PtNi3Al4 intermetallic [Pm, no. 6] by DFT-PBE -> DOS near EF (about ±0.2 eV) 0.363 states/eV per atom
AgPt3Au2 intermetallic [C2, no. 5], +1.6% biaxial strain in (001), no Poisson relaxation by DFT-r2SCAN -> DOS near EF (about ±0.2 eV) 0.615 states/eV per atom, strain energy Es 10.00 meV/atom, mean in-plane stress (negative in compression) 5.915 GPa